According to r2SCAN, Sc8NiCu2 in C2/m (remark: metallic, and in good metals electrons carry most of the heat) has a bulk over shear modulus of 2.06, a longitudinal sound speed of 5.45 km/s, a transverse sound speed of 2.96 km/s, a mean sound speed of 3.30 km/s, a Debye temperature of 361 K and a minimum lattice thermal conductivity of 0.86 W/(m K).
At the r2SCAN+rVV10 level, NiCa3Ba in Pmn21 shows a states at the Fermi level per eV per atom of its element (Ba 5d) of 1.10, a states at the Fermi level per eV per atom of its element (Ca 3d) of 0.36 and a states at the Fermi level per eV per atom of its element (Ni 3d) of 0.12.
At the HSE06 level, Fr3LaSb2O6 in P-3m1 shows a calculated band gap of 3.99 eV.
According to r2SCAN+rVV10, HgBiSb in P21/m has a shear modulus of 7.3 GPa, a Young's modulus of 19.2 GPa, a Poisson ratio of 0.31, a density of 8.71 g/cm³, a hydrostatic bulk modulus of 14.9 GPa and a universal anisotropy index of 3.5.
At the r2SCAN level, K2SrZn2H8 in R-3m shows a mean Bader basin volume (K) of 19.9 Å³, a mean Bader basin volume (Sr) of 19.8 Å³, a mean Bader basin volume (Zn) of 16.1 Å³ and a mean Bader basin volume (H) of 11.1 Å³.
According to r2SCAN+rVV10, Li2FrI3 in P-4m2 has an energy above hull of 9 meV/atom, a density of 4.54 g/cm³ and a formation energy with spin-orbit coupling of -1.470 eV/atom.
According to r2SCAN, Ni9Sb2As in P4/mmm has a bulk modulus of 186 GPa.
According to r2SCAN+rVV10, PaCa2Cs3S6 in C2/m has a hole mass (at 3° from [101]) of 2.1 m_e, a hole mass (along b) of 3.1 m_e and a hole mass (at 7° from [10−1]) of 3.1 m_e.
At the r2SCAN+rVV10 shifted to the HSE06 gap level, C10H14Cl2N10O in P2/c shows an onset of direct absorption at 1 per μm of 4.45 eV, a calculated onset above band gap of 0.00 eV, an onset of direct absorption at 10 per μm of 4.46 eV, a direct absorption at 589 nm of 0.00 per μm and an efficiency of an ideal solar cell 0.5 μm thick by direct absorption of 0.0 %.
At the r2SCAN level, CrCoIrAl in F-43m shows a mean Bader basin volume (Cr) of 9.5 Å³, a mean Bader basin volume (Co) of 13.0 Å³, a mean Bader basin volume (Ir) of 23.4 Å³ and a mean Bader basin volume (Al) of 4.8 Å³.
At the r2SCAN level, MgRh2Bi in Fm-3m shows a magnetisation of 0.15 T and a spin polarisation at Fermi level of 32 %.
At the r2SCAN level, PaPb2Rb3O6 in P-3m1 shows an energy of formation of -2.23 eV/atom.